Within DFT (PBEsol), Ge substituting for P in zinc-blende GaP (space group F-43m) (6.25% Ge) is found to have a calculated max. energy gap near EF of 1.314 eV and a calculated E_gap (HOMO-LUMO) of 0.000 eV. Experimentally, undoped GaP (cubic, F-43m) has a band gap of 2.26 eV (300 K).
a (11-20)-oriented ordered Sn0.5Si0.5C surface (space group P63mc, no. 186) (6.7 Å film) was studied in RPBE, where its CBM depth below vacuum equals 4.17 eV.
Pb substituting for Bi (site 3 of 3) in PtBi2 (space group P31m) (5.56% Pb) was studied in DFT (PBEsol), where its D(E) averaged from about 0.4 eV below to about 0.4 eV above EF equals 0.424 states/eV per atom.
Within DFT (PBEsol), a neutral Se antisite on the Sb site (next to 1 Se and 5 Te) in a sheet of BiSb3Se3Te3 (20-atom cell) is found to have a calculated max. energy gap near EF of 0.267 eV and a calculated E_gap (HOMO-LUMO) of 0.000 eV.
Within DFT (PBEsol), a neutral Y antisite on the Nb site in YNbO4 (space group P2/c, no. 13) (24-atom cell) is found to have a max. displacement of host atoms of 0.346 Å.
a (11-20)-oriented Li3As surface (space group P6/mmm, no. 191) (6.8 Å film) was studied in r2SCAN+D3(BJ), where its CBM depth below vacuum equals 3.14 eV.
Within RPBE+D3, a sheet of As2Se3 (space group C2/m, no. 12) (1 layer) is found to have an ionization potential (IP) of 5.04 eV.
Within SevenNet-0 (machine-learned potential), neutral interstitial H in M'-YTaO4 (24-atom cell, from the pure elements) is found to have a formation enthalpy of 1.47 eV.
Within DFT (PBEsol), a neutral vacant Zr site in ZrTi2N3 (space group I4/mmm, no. 139) (30-atom cell) is found to have an average outward displacement of the defect's nearest neighbors of 0.065 Å and a max. displacement of host atoms of 0.130 Å.
Within DFT (PBEsol), Sb substituting for Mg in spinel MgRh2O4 (1 in 4) is found to have a calculated E_gap (HOMO-LUMO) of 0.000 eV.
Within DFT (r2SCAN), N substituting for O (site 2 of 2) in BaZrO3 (space group I4/mcm, no. 140) (16.7% N) is found to have a net magnetic moment of the simulation cell (spin only) of 1 Bohr magnetons and a highest spin magnetic moment among all atomic sites of 0.583 Bohr magnetons.
Al substituting for As in SrMn2As2 (space group P-3m1, no. 164) (1 in 12) was studied in DFT (PBEsol) (remark: not the ground state), where its lattice parameter along the a axis equals 3.958 Å, its c lattice constant equals 7.300 Å, its average distance from the dopant site to its 4 nearest neighbors equals 2.460 Å and its relative variation of the volume per atom equals 0.899 %.
Within MACE-MPA-0 (machine-learned potential), Zr4O4Te3S (space group R3) is found to have a formation energy per atom of -2.16 eV/atom.
Within DFT (PBEsol), a (11-20)-oriented YAl2Ge2 surface (space group P-3m1, no. 164) (4.2 Å film) is found to have a surface energy σ of 1.05 J/m².
Within DFT (PBEsol), As substituting for Si in B20 CoSi (space group P213) (1 in 16) is found to have a lattice parameter along the a axis of 4.400 Å, an average distance from the dopant site to its 13 nearest neighbors of 2.551 Å and a relative variation of the volume per atom of 0.915 %.
a (001)-oriented CdO surface (space group Fm-3m, no. 225) (4.8 Å film) was studied in DFT (PBE), where its average distance from each atom to its closest neighbor equals 2.369 Å, its extent of the slab's atomic coordinates along the surface normal equals 2.394 Å and its shortest interatomic distance equals 2.369 Å.
Within DFT (PBE), the (10-10) surface of C14 ZrAl2 (space group P63/mmc) (9.2 Å film) is found to have an electron work function of 3.77 eV.
a (110)-oriented zinc-blende GaBi surface (9.0 Å film) was studied in DFT (PBEsol), where its ionization potential (IP) equals 4.05 eV.
Within DFT (PBEsol), a (10-10)-oriented ZrN surface (space group P63/mmc, no. 194) (11.0 Å film) is found to have an electron work function of 3.43 eV. As measured, ZrN (Fm-3m) has a work function of 3.9 eV.
Within DFT (PBEsol), a (001)-oriented anti-rutile Ti2N surface (4.5 Å film) is found to have an electron work function of 3.53 eV.
Within HSE03, C substituting for Ge (site 1 of 2) in Ge2STe (space group Cm) (1 in 18) is found to have a calculated max. energy gap near EF of 0.422 eV and a calculated E_gap (HOMO-LUMO) of 0.422 eV.
Li substituting for Ca in Ca2NiH4 (space group Cmmm) (1 in 8) was studied in PET-MAD-S 1.6 (machine-learned potential), where its substitutional energy equals 0.64 eV.
A sheet of 3R-MoSe2 (space group R3m) (3 layers) was studied in PBE+D3(BJ) (remark: doubtful), where its CBM depth below vacuum equals 3.93 eV.
a (110)-oriented diamond cubic Si surface (space group Fd-3m, no. 227) (7.7 Å film, hydrogen-capped) was studied in HSE06@PBE, where its CBM depth below vacuum equals 3.25 eV.